one oxygen atom incorporated in delta-phase Ni2Si at the nickel lattice site 4.4 Å below the (100) surface terminated by nickel, c > a > b cell setting, O does not stay on the site when relaxed by rev-vdW-DF2 (remark: this method missed its lab check on pure metals; the clean slab may be magnetic) -> substitutional incorporation energy of O from H2O gas, with H2 released and the displaced Ni placed in ferromagnetic solid Ni 2.46 eV
N in place of one Si atom 4.6 Å below the Si/Ti-terminated C54-TiSi2(131) surface, axes a < b < c, N relaxes off the site by BEEF-vdW on rescaled rev-vdW-DF2 geometries (remark: the same calculation in rev-vdW-DF2 missed its lab check on pure metals) -> reaction energy of N-for-Si substitution by NH3 gas, with 3/2 H2(g) and solid Si as by-products 2.82 eV